DFT results

Crystal & Space group & Method & Result \\
\hline
Cs3CrH6 & Fm-3m & r²SCAN + SOC & μ_orb of Cr (spins ∥ [1 1 −1]) -0.018 Bohr magnetons; μ_orb of Cr (spins ∥ [1 −1 0]) -0.018 Bohr magnetons \\
Ti2MnSi2 & Immm & r²SCAN + SOC & Mn orbital moment for magnetization along the b axis 0.015 Bohr magnetons; Mn orbital moment for magnetization along the c axis 0.012 Bohr magnetons \\
Mn2HfSe6 & C2/m & r²SCAN + SOC & Mn orbital moment for magnetization along the b axis 0.029 Bohr magnetons \\
Fe2Ni9Ag & P4/mmm & r²SCAN + SOC & Fe orbital moment for magnetization along the c axis 0.053 Bohr magnetons; orbital moment of Fe for a-axis magnetisation 0.051 Bohr magnetons \\
MnSbSe2Br & Pnma & r²SCAN + SOC & orbital moment of Mn for a-axis magnetisation 0.014 Bohr magnetons; Mn orbital moment for magnetization along the c axis 0.014 Bohr magnetons \\
FeSiB & C2/m & r²SCAN + SOC & Fe orbital moment for magnetization along the b axis 0.014 Bohr magnetons; μ_orb of Fe (spins ∥ [4 0 −3]) 0.017 Bohr magnetons \\
InCrSe2 & R3m & r²SCAN + SOC & In orbital moment for magnetization along the c axis 0.007 Bohr magnetons; Cr orbital moment for magnetization along the c axis 0.004 Bohr magnetons; orbital moment of Cr for a-axis magnetisation -0.001 Bohr magnetons \\
CrFe2GaN & C2/m & r²SCAN + SOC & orbital moment μL of Cr for spins parallel to [1 0 −0.53] -0.008 Bohr magnetons; orbital moment μL of Fe for spins parallel to [1 0 −0.53] 0.054 Bohr magnetons; orbital moment μL of Ga for spins parallel to [1 0 −0.53] -0.004 Bohr magnetons; Cr orbital moment for magnetization along the b axis -0.006 Bohr magnetons; Fe orbital moment for magnetization along the b axis 0.049 Bohr magnetons; Ga orbital moment for magnetization along the b axis 0.002 Bohr magnetons \\
Hf2FePt9 & P4/mmm & r²SCAN + SOC & orbital moment of Fe for a-axis magnetisation 0.056 Bohr magnetons; Fe orbital moment for magnetization along the c axis 0.060 Bohr magnetons \\
MnNiRhGe & I-4m2 & r²SCAN + SOC & Mn orbital moment for magnetization along the c axis 0.025 Bohr magnetons; orbital moment of Mn for a-axis magnetisation 0.020 Bohr magnetons \\
Sc2Co3Ir & R-3m & r²SCAN + SOC & Sc orbital moment for magnetization along the c axis -0.026 Bohr magnetons; Ir orbital moment for magnetization along the c axis 0.060 Bohr magnetons; orbital moment of Sc for a-axis magnetisation -0.023 Bohr magnetons; orbital moment of Ir for a-axis magnetisation 0.060 Bohr magnetons \\
Ti3Fe2Ru & P4/mmm & r²SCAN + SOC & Fe orbital moment for magnetization along the c axis 0.018 Bohr magnetons; orbital moment of Fe for a-axis magnetisation 0.018 Bohr magnetons \\